Simulation summary

| formula | case | theory | remark | change in adsorption energy from the clean surface (positive if weaker) [eV] |
|---|---|---|---|---|
| NH2(ads) on Rh(211) precovered with cyclopentadienyl (Cp) groups at 1.7 per nm² | in-plane cell area 1.78 nm² | optB88-vdW//rev-vdW-DF2 | the same calculation in rev-vdW-DF2 missed its lab check on clean surfaces; the search may have missed a lower arrangement of the layer; the clean surface's cell may differ in width | 0.08 |
| atomic Cl adsorbed on Si-terminated CoSi2(111) precovered with 2.7 Me-amd per nm² | 1.49 nm² cell, Me-amd: N,N'-dimethylacetamidinate | r²SCAN+rVV10//rev-vdW-DF2 | the same calculation in rev-vdW-DF2 missed its lab check on clean surfaces; the layer rearranges into a lower form than its reference; the layer has a lower arrangement that the search missed; the clean surface's cell may differ in width | -0.42 |
| MoCp(CO)2(NO) adsorbed on Mo(321) precovered with 10.8 NH per nm² | in-plane cell area 1.67 nm² | optB88-vdW//rev-vdW-DF2 | the same calculation in rev-vdW-DF2 missed its lab check on clean surfaces; the surface itself rearranges; an adsorbed state may be short-lived; it may split as it lands; it binds differently on the clean surface | 4.22 |
| Al(N(CH3)2)3 adsorbed on Al-terminated RuAl(100) precovered with 6.2 CO per nm² | in-plane cell area 1.61 nm² | rev-vdW-DF2 | this method missed its lab check on clean surfaces; an adsorbed state may be short-lived; it binds differently on the clean surface | 2.26 |
| N2O on O-precovered Ru(0001) (9.8 O/nm²) | in-plane cell area 1.02 nm² | r²SCAN+rVV10//rev-vdW-DF2 | the same calculation in rev-vdW-DF2 missed its lab check on clean surfaces; an adsorbed state may be short-lived | 0.57 |
| AlH(CH3)2 adsorbed on Al/Sc-terminated Al3Sc(111) precovered with 3.0 (Cp) per nm² | 2.03 nm² cell | r²SCAN+rVV10//rev-vdW-DF2 | the same calculation in rev-vdW-DF2 missed its lab check on clean surfaces; the surface itself rearranges; an adsorbed state may be short-lived; may include a further rebuilding of the surface; the clean surface's cell may differ in width | 0.43 |
| SiH2I adsorbed on Ni-terminated δ-Ni2Si(100) (axes b < a < c) precovered with 2.9 PF3 per nm² | 1.05 nm² cell | RPBE//rev-vdW-DF2 | the same calculation in rev-vdW-DF2 missed its lab check on clean surfaces; the layer rearranges into a higher form than its reference, and a lower one may exist; a pose with a barely broken bond is lower; an adsorbed state may be short-lived | 0.69 |
| TaF5 adsorbed on Al-terminated Al3Ta(110) precovered with 15.1 F per nm² | in-plane cell area 1.4 nm² | RPBE//rev-vdW-DF2 | the same calculation in rev-vdW-DF2 missed its lab check on clean surfaces; the surface itself rearranges; the layer rearranges into a lower form than its reference; an adsorbed state may be short-lived; the layer has a lower arrangement that the search missed; the search may have missed a lower arrangement of the layer; may include a further rebuilding of the surface; it binds differently on the clean surface | 1.04 |
| MoO2Cl2 adsorbed on Si-terminated Mo3Si(110) precovered with 7.4 Cl per nm² | in-plane cell area 1.35 nm² | optB88-vdW//rev-vdW-DF2 | the same calculation in rev-vdW-DF2 missed its lab check on clean surfaces; the layer rearranges into a higher form than its reference, and a lower one may exist; it may split as it lands | 2.04 |
| Si2Cl6 adsorbed on Si-terminated NiSi2(111) precovered with 15.6 Ni per nm² | in-plane cell area 1.15 nm² | rev-vdW-DF2 | this method missed its lab check on clean surfaces; it binds differently on the clean surface | -0.53 |
| Al(CH3)3 adsorbed on Al-terminated Al3Ti(110) precovered with 8.6 Br per nm² | in-plane cell area 1.4 nm² | r²SCAN+rVV10//rev-vdW-DF2 | the same calculation in rev-vdW-DF2 missed its lab check on clean surfaces; the surface itself rearranges; the layer rearranges into a lower form than its reference; an adsorbed state may be short-lived; it may split as it lands; the layer has a lower arrangement that the search missed; may include a further rebuilding of the surface; it binds differently on the clean surface | 0.61 |
| SiH3N(CH3)2 adsorbed on Si-terminated IrSi(011) (axes b < a < c) precovered with 2.5 CH2CHCH2 per nm² | in-plane cell area 1.57 nm² | rev-vdW-DF2 | this method missed its lab check on clean surfaces; the layer rearranges into a higher form than its reference, and a lower one may exist; it may split as it lands; a pose with a barely broken bond is lower; an adsorbed state may be short-lived | 1.08 |
| SiCl4 adsorbed on Co/Si-terminated CoSi(100) precovered with 2.6 acac per nm² | 1.56 nm² cell, acac: acetylacetonate | r²SCAN+rVV10//rev-vdW-DF2 | the same calculation in rev-vdW-DF2 missed its lab check on clean surfaces; the slab's lower magnetic state isn't used; the clean surface's cell may differ in width; it binds differently on the clean surface | 0.29 |
| SiH2I adsorbed on Si-terminated NbSi2(10-12) precovered with 16.3 F per nm² | 1.53 nm² cell | RPBE//rev-vdW-DF2 | the same calculation in rev-vdW-DF2 missed its lab check on clean surfaces; the surface itself rearranges; the layer rearranges into a higher form than its reference, and a lower one may exist; an adsorbed state may be short-lived; a bond is so stretched that an adsorbate may be little more than its pieces; the layer has a lower arrangement that the search missed; may include a further rebuilding of the surface; the clean surface was searched harder than the layer | 1.82 |
| SiHCl2 adsorbed on Si-terminated tetragonal MoSi2(112) precovered with 5.6 I per nm² | 1.24 nm² cell | optB88-vdW//rev-vdW-DF2 | the same calculation in rev-vdW-DF2 missed its lab check on clean surfaces; the surface itself rearranges; the layer rearranges into a higher form than its reference, and a lower one may exist; an adsorbed state may be short-lived; the search may have missed a lower arrangement of the layer | 1.10 |
| AlI3(ads) on (Al,Co)-terminated CoAl(110) with I preadsorbed at 3.3 nm⁻² | in-plane cell area 0.91 nm² | rev-vdW-DF2 | this method missed its lab check on clean surfaces; an adsorbate has partly split; it may split as it lands; a ligand has nearly left the adsorbed molecule | 0.83 |
| Cu(acac)2 adsorbed on Al-terminated θ-CuAl2(001) precovered with 2.7 CH3CH(CH2)CH3 per nm² | 1.83 nm² cell, acac: acetylacetonate | r²SCAN+rVV10//rev-vdW-DF2 | the same calculation in rev-vdW-DF2 missed its lab check on clean surfaces; the surface itself rearranges; the layer rearranges into a higher form than its reference, and a lower one may exist; it may split as it lands; the search may have missed a lower arrangement of the layer; the clean surface was searched harder than the layer | 0.11 |
| CHOH adsorbate on Ir(111) with an existing adlayer of 1.9 C5H4Me per nm² | in-plane cell area 1.61 nm² | r²SCAN+rVV10//rev-vdW-DF2 | the same calculation in rev-vdW-DF2 missed its lab check on clean surfaces; the clean surface's cell may differ in width | 0.20 |
| Al(CH3)2Cl on Al/Rh-terminated RhAl(110) with 7.9 preadsorbed CH3 per nm² | in-plane cell area 1.01 nm² | RPBE//rev-vdW-DF2 | the same calculation in rev-vdW-DF2 missed its lab check on clean surfaces; it binds differently on the clean surface | 0.71 |
| SiH2I adsorbed on Ni/Si-terminated NiSi(111) precovered with 0.6 iPr-dad per nm² | 1.54 nm² cell, iPr-dad: 1,4-diisopropyl-1,4-diazabutadiene | rev-vdW-DF2 | this method missed its lab check on clean surfaces; the clean surface's cell may differ in width | -0.07 |
| atomic H adsorbed on Al/Ni-terminated NiAl(110) precovered with 2.4 dmap per nm² | 1.64 nm² cell, dmap: 1-dimethylamino-2-propoxide | rev-vdW-DF2 | this method missed its lab check on clean surfaces; the layer rearranges into a lower form than its reference; the clean surface's cell may differ in width | -0.04 |
| SiH2I2 adsorbed on Si-terminated PtSi(011) (axes b < a < c) precovered with 6.3 I per nm² | 1.58 nm² cell | r²SCAN+rVV10//rev-vdW-DF2 | the same calculation in rev-vdW-DF2 missed its lab check on clean surfaces; the surface itself rearranges; it binds differently on the clean surface | 0.12 |